DFT results

| Formula | Method | Remark | Log10 of an upper bound on the rate constant in cm³ molecule⁻¹ s⁻¹ (100 °C, high-pressure limit) | Log10 of an upper bound on the rate constant in cm³ molecule⁻¹ s⁻¹ (200 °C, high-pressure limit) | Log10 of an upper bound on the rate constant in cm³ molecule⁻¹ s⁻¹ (300 °C, high-pressure limit) | Log10 of an upper bound on the rate constant in cm³ molecule⁻¹ s⁻¹ (400 °C, high-pressure limit) |
|---|---|---|---|---|---|---|
| vapor-phase SiF2 insertion into a bond of MoF5 producing Mo(SiF3)F4 | collision theory for hard spheres 5 Å across | not checked against measurements; no saddle was found, and the real rate may be far lower; one step's saddle wasn't found in DFT; may be far slower at low pressure | -9.5 | -9.5 | -9.4 | -9.4 |